Simulation summary

* Na2PbSnCl6 [R3]: r2SCAN lowest optical phonon at the zone centre (negative if imaginary) 52.44 cm⁻¹
* CsCl-type IrAl, +2.25% biaxial strain in the (110) plane: HSE06 lowest optical phonon at the zone centre (negative if imaginary) 241.1 cm⁻¹
* downeyite (SeO2), -3% biaxial strain in the (001) plane: HSE06+D3(BJ) lowest optical phonon at the zone centre (negative if imaginary) 44.22 cm⁻¹
* Ir2PtNi [I-4m2], -0.75% biaxial strain in the (001) plane: r2SCAN lowest optical phonon at the zone centre (negative if imaginary) 138.2 cm⁻¹